Calculated properties

We ran LDA on r2SCAN+rVV10 geometries on a slab model of the tetragonal HfO2 (112) surface (P42/nmc, free-standing, 8 cation layers) (reference cell for hkl: 3.6 × 3.6 × 5.2 Å, adsorbate loading per face: 1 HF per 36 Å²) (remark: not checked against measurements; it may have no barrier to the lower form; sensitive to the arrangement of H; only metastable) and found that its magnitude of the vacuum-level step across the film is 0.00 eV.